1. YSb4Te7 in P-3m1, Nb-for-Sb substitution (6-fold site), substitution level 1/12: rVV10 lattice constant a 4.440 Å, lattice constant c 23.86 Å, mean distance from the doped site to its 6 nearest neighbours 2.880 Å, change in volume per atom -1.052 %
2. ZrNbO4F in P2221, Cl substituting for O (next to 1 Nb), 1 in 16: optPBE-vdW (remark: doubtful) net spin moment of the cell 0.259 μB, largest spin moment on one atom 0.088 μB
3. LiPVO4F in P-1, Mo substituting for V (site 1 of 2), 16.7% Mo: DFT (PBEsol) density of states within about 0.4 eV of the Fermi level 0.361 states/eV per atom, spin polarisation near the Fermi level 100 %, net spin moment of the cell 13 μB
4. Ca3TaN3 in Cmcm: r2SCAN meta-GGA formation energy -1.3 eV per atom
5. InGa3AsSb3 (010) in Cm, slab thickness = 11.0 Å: HSE06 hybrid DFT work function 4.4 eV
6. Nb5Ga3 (101) in I4/mcm, slab thickness = 4.5 Å: DFT (PBEsol) surface energy 2.2 J/m²
7. Fe3Al in Fm-3m, Pt-for-Al substitution, substitution level 1/8: TM density of states within about 0.4 eV of the Fermi level 0.898 states/eV per atom, spin polarisation near the Fermi level -37.37 %, net spin moment of the cell 50.74 μB, largest spin moment on one atom 2.375 μB
8. Mg2AgAlSe4 in I-42m: HSE06 hybrid DFT formation energy -1.1 eV per atom
9. H2VSeO5 in P-1, Sb-for-Se substitution, substitution level 1/4: HSE06+D3(BJ) (remark: doubtful) calculated widest gap near the Fermi level 1.440 eV
10. Au2Ag3In2 in C2/m: PET-MAD-S 1.6 (machine-learned potential) bulk modulus 78 GPa
11. Co2Ni7 (11-20) in P-31m, slab thickness = 4.2 Å: DFT (PBEsol) work function 4.9 eV
12. CoPt3Cu4 in P-1: WC magnetic moment 0.2 μB per atom